Compound, Symmetry, Theory, Bulk modulus [GPa]
Al3CuAs2Se2, P-4m2, r²SCAN, 74
Ta3ZrN6, P2_1/m, r²SCAN, 295
NiAs-type ScTe, -, r2SCAN+rVV10, 70
SnAlPd4Mn2, R-3m, r²SCAN, 145